First-principles data

When oxygen-vacancy–hydrogen complex near the interface of an amorphous Al₂O₃ film on amorphous In₃GaZn₂O₈ (at a depth of 1.3 Å in amorphous In₃GaZn₂O₈ from interface 1) is calculated with HISS (remark: one site in one model; a metastable level in HSE06; the glass itself may hold the carrier; the passivant doesn't stay bonded at the defect; the same calculation in HSE06 missed its lab check), the thermodynamic transition level ε(+2/+1) relative to the valence band maximum of amorphous In₃GaZn₂O₈ is 2.47 eV. When near-interfacial H_i defect in an a-HfO₂/a-In₃GaZn₂O₈ stack (within amorphous HfO₂, 6.2 Å off interface 2, attached to 1 O in charge state q = +1, to 3 Hf in charge state q = -1) is calculated with TASK (remark: one site in one model; one charge is only metastable; the same calculation in HSE06 missed its lab check), the thermodynamic transition level ε(+1/-1) relative to the valence band maximum of amorphous In₃GaZn₂O₈ is 3.13 eV.